Computed values

TiN in Fm-3m, Cu migration by the vacancy mechanism, on N's site, paired with a vacancy of N, rich limits set by the pure elements or spontaneous vacancies, ignoring other compounds by DFT (r2SCAN) (remark: this method missed its lab check; diffusion in real samples may be far faster) → activation energy of diffusion with equilibrium vacancies (Ti-rich) 2.87 eV, activation energy of diffusion with equilibrium vacancies (N-rich) 5.08 eV
In-Ga-Zn oxide (amorphous, 2:1:1 metal atomic ratio), In atom (neighbours O at 2.17, 2.20, 2.21, 2.28 and 2.32 Å; H at 1.79 Å; nearest metal Zn at 2.93 Å; 1.79 Å from the defect) at interstitial H (charge -1; as H on metal; nearest metals In at 1.8 Å, Zn at 2.0 Å, In at 2.8 Å, In at 2.9 Å and Ga at 2.9 Å) by LAK on r2SCAN geometries (remark: such values missed their lab check, which had only other elements; a learned potential made the glass; usually not the lowest form at this charge) → quadrupole coupling C_Q of ¹¹⁵In -247 MHz, field-gradient asymmetry η 0.59
gas-phase reaction [Sc(NH2)3]2 → 2 Sc(NH2)3 by PBE0-D3(BJ) (remark: not checked against measurements) → dissociation enthalpy at 298 K 249.8 kJ/mol, reaction entropy at 298 K and 1 bar 153 J/(mol K)
reaction 6 Al(CH3CH(CH2)CH3)3(g) + Ti(N(CH3)2)2Cl2(g) → TiAl2(s) + 2 Al(CH3CH(CH2)CH3)2(N(CH3)2)(g) + 2 Al(CH3CH(CH2)CH3)2Cl(g) + 5 CH3CH(CH3)CH3(g) + 5 CH3C(CH2)CH3(g) by rev-vdW-DF2 (remark: this method missed its lab check, putting depositions too far uphill) → electronic reaction energy -0.77 eV, reaction free energy with each gas at 1 bar (200 °C) -5.97 eV, reaction free energy with each gas at 1 bar (300 °C) -7.00 eV, reaction free energy with each gas at 1 bar (400 °C) -8.00 eV
initially bare Si(100), with buckled dimers (p(2×2)), then modified (added Br: 6.8 per nm²), recoil ejection of Br from the surface, kick along the outward normal to the Br atom, which has 1 Br-Si bond to the surface and is outermost, 1.18 nm² cell at 0 K by r2SCAN molecular dynamics (remark: not checked against measurements) → outward kinetic energy left to the Br once it has escaped (estimated after a recoil of 4.868 eV) 0.16 eV, outward kinetic energy left to the Br once it has escaped (estimated after a recoil of 5.238 eV) 0.67 eV
gaseous Si(iBu)Cl2, name: dichloro(isobutyl)silicon by r2SCAN-D4//ωB97X-D3(BJ) (remark: not checked against measurements) → vertical ionization energy 8.11 eV, adiabatic ionization energy 7.01 eV, vertical electron affinity 1.10 eV, anion vertical detachment energy 2.69 eV
low-density a-InGaZnO4 (ρ = 4.75 g/cm³), O atom (bonded to 2 Ga and 1 Zn; 3.78 Å from the defect) at interstitial H (charge -1; as a hydroxyl; nearest metals Ga at 2.3 Å, In at 2.6 Å, Zn at 3.0 Å, Ga at 3.1 Å and In at 3.1 Å) by DFT (r2SCAN) (remark: such values missed their lab check; a learned potential made the glass; metals trap two of the electrons, and in HSE06 such forms are almost never as stable as charge +1) → quadrupole coupling C_Q of ¹⁷O 5.88 MHz, field-gradient asymmetry η 0.18
gaseous NiCl2(NMe3), name: dichloro(trimethylamine)nickel by binary-encounter-Bethe (BEB) theory on Hartree-Fock orbitals with an ωB97M-V threshold (remark: not checked against measurements; its ionization threshold is unsure; Hartree-Fock's electronic state may differ from DFT's) → electron-impact ionization rate coefficient (Maxwellian electrons, kT = 2 eV) 3.4e-16 m³/s, electron-impact ionization rate coefficient (Maxwellian electrons, kT = 3 eV) 3.1e-15 m³/s, electron-impact ionization rate coefficient (Maxwellian electrons, kT = 5 eV) 2.2e-14 m³/s, electron-impact ionization rate coefficient (Maxwellian electrons, kT = 10 eV) 1.2e-13 m³/s